DFT results

Fe5Co3B4 in Cm, Ni substituting for Fe (site 4 of 5), 1 in 15
functional: r2SCAN meta-GGA
unit-cell parameter a: 7.132 Å
b: 4.181 Å
c-axis length: 7.163 Å
mean distance between the dopant and its 15 nearest neighbours: 2.481 Å
volume change per atom: -0.247 %